Calculated properties

Task: estimate the GGA-PBEsol result for the band of the Si-H stretch of SiH bonded to three Si (one mode per cell) at the reacting site after the step SiH3Cl(g) → SiH2Cl* + H* (at the two atoms of one dimer (bare Si and bare Si)) on bare Si(001) slab with the (2×1) reconstruction (2.4 nm² surface cell) (remark: the product may have lower forms).
Answer: mean length of the stretching bonds 1.507 Å